First-principles data

| formula | space group | functional | result |
|---|---|---|---|
| Pd5GeSi | P4/mmm | r2SCAN | average interband contribution to Im(ε) in the 800–2500 nm range 50 |
| Ni2SbO3 | P-1 | r²SCAN+U | dE_g/dP 21.4 meV/GPa; theoretical hydrostatic deformation potential of the gap (dE_g/dlnV) -1.72 eV; theoretical V(∂E_g^dir/∂V) -1.11 eV; fractional change in magnetic moment per fractional change in volume 0.10; K 80.2 GPa |
| Sc4Mg | I4/mmm | r2SCAN | Sc 3d PDOS at E_F (states/eV/Sc atom) 0.62 |
| monoclinic MnV₂S₆ | C2/m | r²SCAN+rVV10 | theoretical band gap 0.00 eV |
| monoclinic RbK₃Cu₂As₂ | Pm | r²SCAN+rVV10 | electron effective mass m* 0.42 m₀ |
| hexagonal close-packed Sm | - | r2SCAN | elastic constant C11 64.1 GPa; elastic constant C12 19.3 GPa; elastic constant C13 19.4 GPa; elastic constant C33 69.4 GPa; elastic constant C44 19.4 GPa |
| tetragonal MoPd₁₂Au₃ | P4/mmm | r2SCAN | ω_p 3.28 eV; Fermi-surface rms average of v_F 2.74 ×10⁵ m/s; resistivity–mean free path product (ρλ) 15.5 ×10⁻¹⁶ Ω m²; lowest plasma frequency ω_p 2.31 eV; largest principal plasma frequency 3.67 eV; best-axis ρλ 13.0 ×10⁻¹⁶ Ω m² |
| tetragonal Sc₂TiZn₃ | P4/mmm | r2SCAN | ρ × λ (worst axis) 20.2 ×10⁻¹⁶ Ω m² |
| C14H15NO4 | P-1 | r²SCAN+rVV10 shifted to the HSE06 gap | refractive index n (λ → ∞) 1.79; electronic part of the relative permittivity (ε_el) 3.19; n at 589 nm 1.86; long-wavelength birefringence 0.381; birefringence (λ = 589 nm) 0.487; Abbe number 11 |
| monoclinic Zr₂Nb₄C₃P₃ | C2/c | r2SCAN | average net Bader charge per Zr atom 1.80 e; average net Bader charge per Nb atom 1.56 e; average net Bader charge per C atom -1.93 e; average net Bader charge per P atom -1.35 e |
| trigonal Sc₂H₂BrCl₃ | P3m1 | r²SCAN+rVV10 shifted to the HSE06 gap | direct-transition absorption onset at α = 1 × 10⁴ cm⁻¹ 3.93 eV; theoretical E_onset − E_g 0.01 eV; direct-transition absorption onset at α = 10 × 10⁴ cm⁻¹ 4.19 eV; direct optical absorption coefficient α at λ = 589 nm 0.00 per μm; ideal solar cell efficiency η (thickness L = 0.5 μm, direct absorption) 0.1 % |
| monoclinic PdSnSb | P2₁/c | r2SCAN | antimony electric field gradient (V_zz) 10.4 ×10²¹ V/m²; (V_xx − V_yy)/V_zz at the Sb site 0.28; magnitude of e²qQ/h at the Sb site 137 MHz; highest zero-field quadrupole resonance frequency of the Sb nuclei 40.3 MHz |